Simulation summary

Within HSE, a P-for-O substitution (P<sub>O</sub>) in wurtzite ZnO (charge 0, spin 1/2, about C1 symmetry, nucleus: O with 4 Zn at 1.96 to 1.98 Å, 3.29 Å from the atom with the most spin) is found to have a net p spin on the atom (in its PAW sphere) of 0.022 electrons.